Simulation summary

KNa2S [P-3m1] (compare: mixture) was studied in BEEF-vdW against the same mixture, where its ΔE vs. competing-phase mixture (BEEF-vdW) equals 77 meV per atom.

Within BEEF-vdW against the same mixture, LaNi2Bi2 [P4/nmm] (compare: mixture) is found to have a ΔE vs. competing-phase mixture (BEEF-vdW) of 36 meV per atom.

Within BEEF-vdW against the same mixture, PdAlO2 [R-3m] (compare: mixture) is found to have a ΔE vs. competing-phase mixture (BEEF-vdW) of -10 meV per atom.

Within BEEF-vdW against the same mixture, BaRuBH [P4/nmm] (compare: mixture) is found to have a ΔE vs. competing-phase mixture (BEEF-vdW) of 31 meV per atom.

RhCd [Pm-3m] (compare: mixture) was studied in BEEF-vdW against the same mixture, where its ΔE vs. competing-phase mixture (BEEF-vdW) equals 29 meV per atom.

Th3Be2Si3H [P-62m] (compare: mixture) was studied in BEEF-vdW against the same mixture, where its ΔE vs. competing-phase mixture (BEEF-vdW) equals 65 meV per atom.

Au8PbSi [P-42m] (compare: mixture) was studied in BEEF-vdW against the same mixture (remark: relaxed again to a volume 8% larger than its try's), where its ΔE vs. competing-phase mixture (BEEF-vdW) equals 150 meV per atom.

Within BEEF-vdW against the same mixture, LiY2Si2 [P4/mbm] (compare: mixture) is found to have a ΔE vs. competing-phase mixture (BEEF-vdW) of 53 meV per atom.

Sc2NS [P63/mmc] (compare: mixture) was studied in BEEF-vdW against the same mixture, where its ΔE vs. competing-phase mixture (BEEF-vdW) equals 22 meV per atom.

Within BEEF-vdW against the same mixture, NaAl5Ge [P4/nmm] (compare: mixture) is found to have a ΔE vs. competing-phase mixture (BEEF-vdW) of 31 meV per atom.

ScBC [P-6m2] (compare: mixture) was studied in BEEF-vdW against the same mixture, where its ΔE vs. competing-phase mixture (BEEF-vdW) equals 22 meV per atom.

Within BEEF-vdW against the same mixture, NbIrB3 [Cmcm] (compare: mixture) is found to have a ΔE vs. competing-phase mixture (BEEF-vdW) of 16 meV per atom.